Calculated properties

low-cristobalite SiO2(101) (single-silanol coverage: 4.9 nm⁻²), band of the bend of OH bonded to Si (the lower in wavenumber of 2 such; 2 modes per cell) at the reacting site before the step Ta-O-H* + HfCl4 → Ta-O-HfCl3* + HCl (earlier: TaCl5 binds at O-H and loses Cl as HCl, then H2O replaces the grafted group's Cl with OH, releasing HCl (four times)), in-plane cell area of 1.6 nm²
functional: PBEsol
remark: such values missed their lab check in r2SCAN+rVV10
intensity-weighted average harmonic wavenumber: 1011 1/cm